When MoGeSi [P4/nmm] is calculated with r2SCAN+rVV10, the net magnetic moment μ is 0.0 μB/atom. We ran HSE06 on K2SrTa2O7 [#139] and found that its net magnetic moment μ is 0.0 μB/atom.